First-principles data

formula, case, theory, remark, result
the reaction Ir(EtCp)(chd)* → Ir(cyclo[C(CHCH3)CHCHCHCH])(chd)* + H* on Ir(211) precovered with 1.6 (EtCp) per nm², "1.82 nm² cell, chd: 1,3-cyclohexadiene", r2SCAN+rVV10//rev-vdW-DF2, "the same calculation in rev-vdW-DF2 missed its lab check on clean surfaces' barriers; an adsorbate's ring lies on the surface, and has nearly left its metal", activation energy (E_a) relative to the adsorbed reactant state 0.85 eV
the reaction CH3CH(CH3)OH* → CH3CH(CH2)OH* + H* on Mo(110) precovered with 2.9 (CH3)3CN per nm², 1.75 nm² cell, optB88-vdW//rev-vdW-DF2, the same calculation in rev-vdW-DF2 missed its lab check on clean surfaces' barriers, activation energy (E_a) relative to the adsorbed reactant state 0.88 eV; transition-state energy relative to the gas-phase reactant 0.27 eV
reaction Ru(cyclo[CH2CHCHCHCHCH])(cymene)* → Ru(cymene)* + cyclo[CH2CHCHCHCHCH]* on Ru(10-11), cymene: p-cymene, rev-vdW-DF2, "this method missed its lab check; an adsorbate's ring lies on the surface, and has nearly left its metal; only an estimate, as no saddle converged", activation energy (E_a) relative to the adsorbed reactant state 0.13 eV
surface step Rh(C2H4)2(acac)* → Rh(C2H4)2* + acac* on the Rh(100) surface, acac: acetylacetonate, RPBE//rev-vdW-DF2, DFT didn't follow the whole path, activation energy (E_a) relative to the adsorbed reactant state 0.54 eV; transition-state energy relative to the gas-phase reactant 0.46 eV